DFT results

HSE06 on r2SCAN+rVV10 geometries gives a vdW heterojunction of 1L MgCl₂ on 1L HfS₂ with antiparallel AbC-BaC stacking order (atomic planes listed from the bottom, A/B/C for anions, layers strained to share one in-plane unit cell) (remark: not checked against measurements) a valence band maximum relative to the vacuum above (at Γ) of -6.952 eV, a share of the valence band maximum on layer 1 from the bottom of 100 %, a share of the valence band maximum on layer 2 from the bottom of 0.00 %, a conduction band minimum relative to the vacuum above (at M) of -4.881 eV, a share of the conduction band minimum on layer 1 from the bottom of 100 % and a share of the conduction band minimum on layer 2 from the bottom of 0.00 %.
rev-vdW-DF2 with spin-orbit coupling gives a GaS multilayer of 4 layers with stacking sequence AbbA, CaaC, AbbA, BaaB (sites labeled bottom to top, uppercase for anions and lowercase for cations) (remark: not checked against measurements) a valence band maximum relative to the vacuum above (at 0.07 of the way from Γ to K) of -5.927 eV, a share of the valence band maximum on layer 1 from the bottom of 14 %, a share of the valence band maximum on layer 2 from the bottom of 37 %, a share of the valence band maximum on layer 3 from the bottom of 36 %, a share of the valence band maximum on layer 4 from the bottom of 13 % and a conduction band minimum relative to the vacuum above (at Γ) of -4.175 eV.
r2SCAN+rVV10 predicts that HfS₂ under HfSSe (S-Hf-Se from the bottom), AbC BaC-stacked bilayer (atomic planes listed from the bottom, A/B/C for anions, layers strained to share one in-plane unit cell) (remark: not checked against measurements) has a valence band maximum relative to the vacuum above (at Γ) of -6.074 eV, a share of the valence band maximum on layer 1 from the bottom of 0.00 %, a share of the valence band maximum on layer 2 from the bottom of 100 %, a conduction band minimum relative to the vacuum above (at M) of -5.133 eV, a share of the conduction band minimum on layer 1 from the bottom of 97 % and a share of the conduction band minimum on layer 2 from the bottom of 3 %.
LDA predicts that PtSSe on HfS₂ with the Se plane at the interface (Se-Pt-S upward), AbC BcA stacking (atomic planes listed from the bottom, A/B/C for anions, layers strained to share one in-plane unit cell) (remark: not checked against measurements) has a valence band maximum relative to the vacuum above of -6.509 eV and a conduction band minimum relative to the vacuum above of -6.026 eV.
rev-vdW-DF2 with spin-orbit coupling predicts that a bilayer of MoSiGeN4 (N-Ge-N-Mo-N-Si-N from the bottom) on WSi2N4 in AbBcBbA BcCaCcB stacking (sites lettered from the bottom, anions in capitals, strained to a common lattice) (remark: not checked against measurements) has a valence band maximum relative to the vacuum above (at Γ) of -4.595 eV, a share of the valence band maximum on layer 1 from the bottom of 99 %, a share of the valence band maximum on layer 2 from the bottom of 1 %, a conduction band minimum relative to the vacuum above (at K) of -3.957 eV, a share of the conduction band minimum on layer 1 from the bottom of 0.00 % and a share of the conduction band minimum on layer 2 from the bottom of 100 %.
LDA gives a parallel heterobilayer of MgCl₂ on PtS₂ with AbC AbC stacking (atomic planes listed from the bottom, A/B/C for anions, layers strained to share one in-plane unit cell) (remark: not checked against measurements) a valence band maximum relative to the vacuum above of -6.225 eV and a conduction band minimum relative to the vacuum above of -4.507 eV.
rev-vdW-DF2 predicts that a bilayer of BiTeCl (Te-Bi-Cl from the bottom) on BiTeCl (Cl-Bi-Te from the bottom) in AcB CaB stacking (sites labeled bottom to top, uppercase for anions and lowercase for cations) (remark: not checked against measurements) has a valence band maximum relative to the vacuum above of -6.598 eV and a conduction band minimum relative to the vacuum above of -5.316 eV.
r2SCAN+rVV10 predicts that 2L In₂S₃ (α-In₂Se₃ type, fourfold sides inward, AcBbA BcCaB) (P = 4 GPa along the layer normal, ABC notation starting at the bottom, uppercase for anion sites) (remark: not checked against measurements; a layer's own planes slip at some shifts, so it may keep its form only by symmetry) has a valence band maximum relative to the vacuum above (at 0.29 of the way from Γ to M) of -7.426 eV, a share of the valence band maximum on layer 1 from the bottom of 100 %, a share of the valence band maximum on layer 2 from the bottom of 0.00 %, a conduction band minimum relative to the vacuum above (at Γ) of -6.016 eV, a share of the conduction band minimum on layer 1 from the bottom of 44 % and a share of the conduction band minimum on layer 2 from the bottom of 56 %.